Computed values

[DFT-r2SCAN] TiSiC2 [R3m, #160] (remark: doubtful): CBM effective mass = 1.11 m0
[DFT-PBEsol] Cs2AgAuS2 [Pmma, #51]: average volume per atom = 28.1 A^3/atom
[rev-vdW-DF2] ordered Hf0.5Ti0.5Ir2Zn [I-4m2, #119] (remark: doubtful: it includes the strain energy of another functional's geometry): formation energy per atom = -0.64 eV per atom
[DFT-HSE06] MgHf3N4 [Pm-3m, #221]: formation energy per atom = -1.68 eV per atom
[HSE06+D3(BJ)] TaCl3Br [C2/m, #12] (remark: without LO-TO splitting): highest phonon wavenumber at q = 0 (without LO–TO splitting) = 376 cm⁻¹
[DFT-HSE06] W2CrMn [Fm-3m, #225]: formation energy per atom = 0.69 eV per atom
[HSEsol] SrIr2B2 [Fddd], +4.5% biaxial strain in the (001) plane: electronic density of states near the Fermi level (within about 0.2 eV) = 0.131 states/eV per atom
[EV93] Ni2V2O7 [C2/c] (remark: not the ground state): largest on-site spin moment = 1.571 Bohr magnetons